DFT results

Calculations on a C atom (in a molecule with no bond to the surface; bonded to N and 2 C; C-N 1.36 Å, C-C 1.40 to 1.41 Å) of intact adsorbed benzotriazole on (101) surface of α-cristobalite SiO₂ with a single-silanol density of 4.9 nm⁻² (adsorbed at an areal density of 0.61/nm²) with PBEsol ΔSCF on r2SCAN+rVV10 geometries (remark: its lab check passed, but had no case like this) yield a C 1s binding energy (referenced to the vacuum level of the adsorbate-free surface, calibrated to one measured line) of 291.82 eV.
With PBEsol ΔSCF on r2SCAN+rVV10 geometries, we obtain for a C atom (in C2H6N; bonded to 3 H and N; C-N 1.46 Å) of the adsorbed product of the step Hf(NMe2)4 → Hf(NMe2)3* + NMe2* on Ru(0001)-(2×2) with 0.25 ML of O in hcp sites (adsorbed at an areal density of 0.99/nm²) (remark: its lab check passed, but had no case like this; the product may have lower forms) a C 1s core-level binding energy relative to E_F (calibrated against one experimental peak) of 285.27 eV.
With r2SCAN ΔSCF on r2SCAN+rVV10 geometries, we obtain for a C atom (in C4H12NSi; bonded to N and 3 C) of reacted SiH2(NHtBu)2 (split into C4H12NSi (on Hf and O) and C4H10N (on Hf)) on bare monoclinic HfO2(-111) (coverage 0.76 per nm²) (remark: its lab check passed, but had no case like this; other products may be lower) a C 1s binding energy (referenced to the vacuum level of the adsorbate-free surface, calibrated to one measured line) of 291.95 eV.
Calculations on a C atom (bonded to O and 2 C; one of 2 alike) of intact adsorbed acetylacetone (enol) on 0.5 ML O(3-fold hollow)/Mo(110)-(2×1) (adsorbed at an areal density of 0.89/nm²) with PBEsol ΔSCF on r2SCAN+rVV10 geometries (remark: its lab check passed, but had no case like this; at best metastable, as a reacted form is lower) yield a C 1s core-level binding energy relative to E_F (calibrated against one experimental peak) of 285.98 eV.